Calculated properties

| formula | symmetry | case | functional | remark | result |
|---|---|---|---|---|---|
| Ca2PbI6 | P-31m | sheet, 1 layer | DFT (LDA) | doubtful: it includes the strain energy of another functional's geometry | formation energy -1.6 eV atom⁻¹ |
| Au4Zn | R-3m | (10-11) surface, 5.0 Å film | HISS | doubtful: it includes the strain energy of another functional's geometry | E_surf 0.9 J/m^2 |
| ScAlO3 perovskite | Pnma | La substituting for Sc, 1 in 8 | DFT (PBEsol) | - | ΔE_sub 1.2 eV |
| Zr3Ta2C5 | - | (100) film, about 14 Å thick ({211} on the underlying cubic axes), with Cr for the outermost Ta | DFT (r2SCAN) | - | E_vac − EF 5.1 eV |
| SrMgC4 | #12 | - | BEEF-vdW | - | effective mass of electrons 0.50 mₑ |
| Cu2SiSe3 | #9 | (010)-oriented surface, 5.8 Å thick layer | PBEsol+U | doubtful: it includes the strain energy of another functional's geometry | E_surf 0.4 J/m^2 |
| VAl4O7 | Cmcm | neutral O vacancy (site 3 of 3), 24-atom cell, from the pure elements | hybrid DFT (HSE06) | - | defect formation enthalpy ΔHf 6.2 eV |
| RuCoGa2 | #225 | (110)-oriented surface, 6.2 Å thick layer | HSE12s | - | density of states within about 0.2 eV of the Fermi energy 0.340 states/eV per atom; spin polarization near the Fermi level -1.04 %; largest single-site spin moment (m_max) 1.934 Bohr magnetons |
| Y3NiZn2Al3 | #189 | (10-10)-oriented surface, 6.0 Å thick layer | hybrid DFT (HSE06) | doubtful: it includes the strain energy of another functional's geometry | E_surf 1.4 J/m^2 |
| inverse trirutile WV2O6 | - | Cd_W defect, 1/4 substitution | MS-B86bl | doubtful: it includes the strain energy of another functional's geometry | ΔE_sub 2.6 eV |
| La2Rh | #166 | - | optPBE-vdW | doubtful: it includes the strain energy of another functional's geometry | formation energy -0.6 eV atom⁻¹ |
| MnCN2 | #166 | P_N defect, 1/16 substitution | PBEsol+U | - | total spin moment ms of the cell 0.000 Bohr magnetons; largest single-site spin moment (m_max) 4.608 Bohr magnetons |
| ScNi5Ga7 | Imm2 | - | DFT (PBEsol) | doubtful: the average over energy may be far from the value at the Fermi level itself, and can even change the other way | density of states within about 0.4 eV of the Fermi energy 0.506 states/eV per atom |
| Nb2TiSnS4Se4 | #12 | - | hybrid DFT (HSE06) | doubtful: it includes the strain energy of another functional's geometry | enthalpy of mixing ΔH_mix from the P-3m1 end members NbSnS2Se2 and NbTiS2Se2 25.61 meV per atom |
| MgLa3Al | - | (001) film, about 11 Å thick ({110} on the underlying tetragonal axes), with Lu for the outermost La | WC | - | theoretical Eg 0.0 eV |
| Zr3Ti2Ir3 | #193 | - | MACE-MPA-0 (machine-learned potential) | - | incompressibility 144 GPa |